Simulation summary

Within OFR2, MnPdCo3Ni3 (Pm, no. 6) (remark: doubtful: it includes the strain energy of another functional's geometry) is found to have an enthalpy of mixing ΔH_mix from the P-6m2 end members MnPdNi6 and MnPdCo6 of 6.621 meV/atom.